Computed values

Crystal; Symmetry; Functional; Result
MgTa2Ru3; P4/mmm, no. 123; r2SCAN meta-GGA; "reflectivity at 450 nm 54 %; reflectivity at 550 nm 55 %; reflectivity at 633 nm 53 %; reflectivity at 650 nm 54 %"
KBiMnCl6; P-31c, no. 163; r2SCAN+U+rVV10; "theoretical smallest direct gap 4.04 eV; bandgap calculated with spin–orbit coupling (SOC) 3.04 eV"
Y2NiIr3; R-3m; r2SCAN meta-GGA; "color coordinate L* 81; color coordinate a* 1; CIELAB yellow-blue coordinate b* 0.00; colour coordinate C* (CIELAB) 1"
Ca2ScRh7As3; I-4m2, no. 119; r2SCAN meta-GGA; "real part of the dielectric function at 633 nm -4.9; imaginary part of the dielectric function at 633 nm 18"